First-principles data

Task: estimate the r²SCAN result for AgZn3InS5 [C2221, orthorhombic].
Answer: shear modulus G 25 GPa and Young's modulus of elasticity 67 GPa

Q: What does r2SCAN+rVV10 give for LiBa3Sn3 [C2/m]?
A: The shear modulus G is 18 GPa and the Young's modulus of elasticity is 46 GPa.

Task: estimate the r²SCAN result for ThCuAl2 [Cmcm, orthorhombic].
Answer: shear modulus G 61 GPa and Young's modulus of elasticity 154 GPa

Task: estimate the GGA-PBEsol result for AlZr3N2 [P63/mmc, hexagonal].
Answer: shear modulus G 117 GPa and Young's modulus of elasticity 287 GPa